Simulation summary

1. bare silicon (001) surface with a 2×1 reconstruction, band of the Si-H stretch of SiH3 bonded to Si (mixed with the symmetric Si-H stretch of SiH2 bonded to Ge and Si; 3 modes per cell) at the reacting site after the step Si2H6(g) → Si2H5* + H* (at neighbouring atoms of two dimers in one row (bare Si and bare Ge)), simulation cell of 2.4 nm²: r2SCAN+rVV10 (remark: not checked against measurements; this method's intensities are noisy on Si and Ge, and weak ones by twofold or more; the product may have lower forms) infrared intensity (per cell, field normal to the surface) 63 km/mol
2. hydroxylated α-cristobalite SiO2(101) (single silanols, 4.9 OH/nm²), band of the bend of OH bonded to Si (2 modes per cell) at the reacting site after the step O-H* + Si(nPr)Cl3 → O-SiCl3* + C3H8, simulation cell of 1.6 nm²: GGA-PBEsol (remark: not checked against measurements; the product may have lower forms; less sure, as it couples to atoms that were held) infrared intensity (per cell, field normal to the surface) 74 km/mol
3. β-phase Si3N4 (0001) surface with areal densities of 6.0 NH2/nm² and 6.0 NH/nm², band of the Si-N stretch of NH2 bonded to Mo and Si (mixed with the motion of the slab's own bonds; one mode per cell) at the reacting site after the step Mo(CO)6 → Mo(CO)5* + CO, simulation cell of 1.5 nm²: rev-vdW-DF2 (remark: not checked against measurements; the product may have lower forms) infrared intensity (per cell, field normal to the surface) 69 km/mol